Simulation summary

Within r2SCAN meta-GGA, monoclinic Zn₂Cu₄Ca₃ (space group #12) is found to have an interband ε_2 at 0.5 eV of 90, an interband ε_2 at 0.75 eV of 37, an interband ε_2 at 1 eV of 22, an interband ε_2 at 1.25 eV of 20, an interband ε_2 at 1.5 eV of 18 and an interband ε_2 at 2 eV of 12. Within r2SCAN meta-GGA, monoclinic Ga₄Pd₇Ca₃ (space group #12) is found to have an interband ε_2 at 3 eV of 9.4 and an interband ε_2 at 5 eV of 4.5. Within r2SCAN meta-GGA, orthorhombic Ga₄Pt₂ScY (space group #38) is found to have an interband ε_2 at 0.5 eV of 37, an interband ε_2 at 0.75 eV of 26, an interband ε_2 at 1 eV of 23, an interband ε_2 at 1.25 eV of 19, an interband ε_2 at 1.5 eV of 27 and an interband ε_2 at 2 eV of 22. hexagonal CuNiSr (space group #187) was studied in r2SCAN meta-GGA, where its interband ε_2 at 0.5 eV equals 7.8, its interband ε_2 at 0.75 eV equals 17, its interband ε_2 at 1 eV equals 18, its interband ε_2 at 1.25 eV equals 16, its interband ε_2 at 1.5 eV equals 18 and its interband ε_2 at 2 eV equals 15. Within r2SCAN meta-GGA, tetragonal CuV₂Sb₃ (space group #115) is found to have an interband ε_2 at 3 eV of 22 and an interband ε_2 at 5 eV of 12. orthorhombic ordered RhSb₀.₅As₀.₅ (space group #26) was studied in r2SCAN meta-GGA, where its interband ε_2 at 0.5 eV equals 45, its interband ε_2 at 0.75 eV equals 39, its interband ε_2 at 1 eV equals 25, its interband ε_2 at 1.25 eV equals 21, its interband ε_2 at 1.5 eV equals 20 and its interband ε_2 at 2 eV equals 21. Within r2SCAN meta-GGA, rhombohedral Pt₃Ir (space group #166) is found to have an interband ε_2 at 3 eV of 12 and an interband ε_2 at 5 eV of 4.6. tetragonal Sn₄CuRh₃La₂ (space group #115) was studied in r2SCAN meta-GGA, where its interband ε_2 at 3 eV equals 8.0 and its interband ε_2 at 5 eV equals 7.6.